Calculated properties

formula	space group	theory	formation energy [eV per atom]
HCl$_{3}$	P2$_{1}$/m	r²SCAN+D3(BJ)	-0.37